Computed values

Compound	Space group	System	Functional	Remark	Result
CdAl4P4Se	R3m	-	PET-OMAD-S (machine-learned potential)	-	average volume per atom 22 A^3/atom
monoclinic Ca$_2$MoO$_5$	C2	at a pressure of 6 GPa	DFT-r2SCAN	without LO-TO splitting	highest phonon wavenumber at q = 0 (without LO–TO splitting) 830 cm⁻¹
monoclinic Au$_2$Ag$_5$	C2/m	-	PET-OMat-S (machine-learned potential)	-	polycrystalline shear modulus in the Voigt-Reuss-Hill approximation 23.26 GPa; E$_{VRH}$ 64.74 GPa; polycrystalline Poisson's ratio ν (Hill average) 0.392; polycrystalline longitudinal elastic wave velocity v$_l$ 3.243 km/s; aggregate shear-wave velocity V$_S$ 1.369 km/s; Θ$_D$ (elastic) 176.4 K
Mn2Fe4Al3In3	I4/mmm	-	DFT-HSE06	doubtful: it relaxed to a cell whose proportions differ from the given one's by over 8%	total magnetic moment per atom 1.6 μ_B/atom
monoclinic TeSe$_3$O$_{12}$	P2	-	DFT-PBEsol	doubtful	direction-averaged optical dielectric constant 5.053; static refractive index n(0) averaged over directions 2.248
CaS2	Immm	-	SevenNet-l3i5 (machine-learned potential)	without LO-TO splitting	highest phonon wavenumber at q = 0 (without LO–TO splitting) 468 cm⁻¹
tetragonal Cd$_2$SnGeAs$_4$	I$\bar{4}$	-	DFT-HSE06	-	average volume per atom 27 A^3/atom
tetragonal MgZnO$_2$	P4/nmm	-1% biaxial strain parallel to (001)	DFT-r2SCAN	-	average volume per atom 9 A^3/atom